Computed values

harmonic transition-state theory on optB88-vdW//rev-vdW-DF2 run on CH2CNHCH(ads) → CH2CNHC(ads) + H(ads) on the Ni(111) surface (remark: the same calculation in rev-vdW-DF2 missed its lab check on barriers) finished: log10 of the rate constant of the forward reaction in s⁻¹ at 200 °C = 5.6, log10 of the rate constant of the forward reaction in s⁻¹ at 300 °C = 6.9, log10 of the rate constant of the forward reaction in s⁻¹ at 400 °C = 7.9, log10(k_rev/s⁻¹) at 300 °C, per site at unit coverages = 7.4
r2SCAN run on tetragonal (P42/nmc) ZrO2 with La on 6.25% of the cation sites and compensating vacancies on 1.56% of the O sites, clamped to the polar phase's (001) plane at -2% biaxial strain, in its own lowest orientation, one quasi-random Zr30La2O63 cell (remark: the same calculation in r2SCAN+rVV10 missed its lab check; the tetragonal cell has distorted in this method) finished: total energy difference with respect to the Pca2_1 ferroelectric film = -2.7 meV per formula unit
transition-state theory with Eckart tunneling on ωB97M-V//ωB97X-D3(BJ) run on the gas-phase ligand exchange VCl4 + SiH2I2 → VCl3I + SiH2ClI (remark: not checked against measurements) finished: log10(k∞/cm³ molecule⁻¹ s⁻¹) at 100 °C = -28.9, log10(k∞/cm³ molecule⁻¹ s⁻¹) at 200 °C = -26.0, log10(k∞/cm³ molecule⁻¹ s⁻¹) at 300 °C = -24.0, log10(k∞/cm³ molecule⁻¹ s⁻¹) at 400 °C = -22.6
ωB97X-D3(BJ) run on gas-phase abstraction NbH3Cp2 + Cl → NbH2Cp2 + HCl finished: reaction entropy ΔSr (298 K, 1 bar) = 30.8 J/(mol K), zero-point energy difference (products minus reactants) = -8.1 kJ/mol
harmonic transition-state theory on optB88-vdW//rev-vdW-DF2 run on the reaction Ru(CH3)Cp(CO)2* → Ru(CH3)(CO)2* + (Cp)* on Ru(0001) precovered with 1.9 (Cp) per nm², 1.59 nm² cell (remark: the same calculation in rev-vdW-DF2 missed its lab check on clean surfaces' barriers; only an estimate, as no saddle converged; may be too fast, as any rise to the separated fragments isn't counted) finished: log10 of the rate constant of the forward reaction in s⁻¹ at 200 °C = 6.7, log10 of the rate constant of the forward reaction in s⁻¹ at 300 °C = 7.8, log10 of the rate constant of the forward reaction in s⁻¹ at 400 °C = 8.6, log10 of the reactive sticking coefficient at 300 °C, neglecting site blocking by the layer = 0.0
ωB97M-V//ωB97X-D3(BJ) run on gas-phase dissociation Cu(acac)(C2Me2) → Cu(C2Me2) + acac, C2Me2: 2-butyne, acac: acetylacetonato (remark: not checked against measurements) finished: bond dissociation energy (BDE) at 0 K = 4.53 eV
HSE06 on r2SCAN geometries run on amorphous In-Ga-Zn-O (In:Ga:Zn = 1:4:1), O atom (bonded to 1 In and 2 Ga; 3.94 Å from the defect) at interstitial H (charge -1; as H on metal; nearest metals In at 1.9 Å, In at 2.1 Å, Ga at 2.8 Å, In at 3.0 Å and Ga at 3.0 Å) (remark: such values missed their lab check; a learned potential made the glass; usually not the lowest form at this charge) finished: ¹⁷O quadrupolar coupling constant C_Q = 6.23 MHz
r2SCAN molecular dynamics run on clean Mo(110) surface, one impact of a neutral 50 eV Ar atom, incidence ⊥ surface, top-layer Mo 0.87 Å off the incident axis, another Mo 0.84 Å off it at depth 2.1 Å, slab T = 0 K, depth from the top host atom (+ below, − above) (remark: one trajectory, not a mean) finished: change in potential energy ΔU at t = 24.2 fs = 22.18 eV, change in potential energy ΔU at t = 30.9 fs = 15.03 eV, change in potential energy ΔU at t = 55.4 fs = 14.76 eV, change in potential energy ΔU at t = 66.4 fs = 20.88 eV, change in potential energy ΔU at t = 77 fs = 19.87 eV, change in potential energy ΔU at t = 98 fs = 25.30 eV
HISS run on O vacancy near the interface in HfO2/SiO2/Si(110), a-SiO2 on the top Si(110) face, 0.2 Å into the SiO2 from interface 1, site coordination 2 Si (remark: one site in one model; the same calculation in HSE06 missed its lab check) finished: U_eff (q = 0) = 5.76 eV
optB88-vdW on rev-vdW-DF2 geometries run on bare TiN(100) surface, ordered monolayer of the carboxylic acid C12H25NO2 (R-COOH → RCOO* + ½ H2, R = 11-aminoundecyl), 2-molecule cell, 3.2 molecules/nm² (remark: this kind of calculation missed its lab check; such changes were mostly too negative; noisy by about 0.05 eV) finished: Φ_coated − Φ_uncoated = 0.35 eV
HSE06 run on zinc-blende InP (space group F-43m), C on P's site next to S on P's site, in its lowest form at each charge finished: defect relaxation volume for q = 0 = -20.8 Å³, minimum dE_f/dε over defect orientations for biaxial tensile strain in the (001) plane, charge state 0 = 79 meV/%, biaxial strain coefficient of the defect formation energy ((001) plane, tensile positive), highest value over all orientations, charge state 0 = 86 meV/%, strain derivative of the defect formation energy for uniaxial stress along [110] (tensile strain positive), charge state 0, minimum over defect orientations = 35 meV/%, highest slope of formation energy vs. tensile strain among defect orientations, uniaxial stress along [110], charge 0 = 44 meV/%
HSE06 run on corundum (aluminium oxide), Ag at an interstitial site, charge 0, spin 1/2, about C3 symmetry, nucleus: O with 4 Al at 1.80 to 2.00 Å, 4.42 Å from the atom with the most spin, mean of 3 alike (remark: this charge is never the stable one) finished: site-projected net spin of p character (PAW sphere) = 0.002 electrons
HISS run on N on O's site near the interface of amorphous Al2O3 on amorphous InGa3Zn2O8, 1.1 Å into the amorphous InGa3Zn2O8 from interface 1, at a site bonded to 2 Ga + 1 In (remark: one site in one model; shallow levels aren't counted; includes a wider rearrangement of the stack; a more oxidized form may be more stable; its depth differs with its charge) finished: stable charge state at the VBM of amorphous InGa3Zn2O8 = 5 e, stable charge q with the Fermi energy at the amorphous InGa3Zn2O8 conduction-band edge = -1 e
r2SCAN run on amorphous In-Ga-Zn oxide (In:Ga:Zn = 1:3:2), Ga atom (bonded to 4 O; 3.27 Å from the defect) at an O vacancy (charge +2; the missing O was bonded to 1 In, 2 Ga and 1 Zn; nearest metals In at 2.0 Å, Ga at 2.3 Å, Zn at 2.4 Å, Ga at 2.4 Å and In at 2.7 Å) (remark: not checked against measurements; a learned potential made the glass; includes a lasting rearrangement of the glass; without the cell's charged background, about 0.2 eV higher per unit of positive charge; with the core hole its sign may differ) finished: Ga 1s BE shift (initial state only) vs. mean Ga BE of the defect-free film = -0.13 eV, change in the atom's initial-state Ga 1s binding energy on introducing the defect = 0.16 eV
r2SCAN ΔSCF run on zinc-blende cadmium(II) telluride, Cl at the Te position, charge +1, atom: Te with 4 Cd at 2.80 to 2.87 Å, 4.6 Å from the defect (remark: such values missed their lab check, which had only other elements) finished: Te 3d core-level shift (CLS) referenced to the ideal bulk crystal = 0.31 eV, Te 3d initial-state CLS vs. defect-free bulk = 0.31 eV, screening contribution to the Te 3d binding-energy shift with respect to the pristine crystal = 0.00 eV
r2SCAN run on amorphous In-Zn oxide (In:Zn = 1:5), O atom (bonded to 4 Zn; 2.73 Å from the defect) at an O vacancy holding two H (charge 0; as two H on metals; the missing O was bonded to 4 Zn; nearest metals Zn at 1.7 Å, Zn at 2.0 Å, Zn at 2.1 Å, Zn at 2.6 Å and In at 3.1 Å) (remark: not checked against measurements; a learned potential made the glass; with the core hole its sign may differ) finished: O 1s BE shift (initial state only) vs. mean O BE of the defect-free film = 0.20 eV, change in the atom's initial-state O 1s binding energy on introducing the defect = -0.08 eV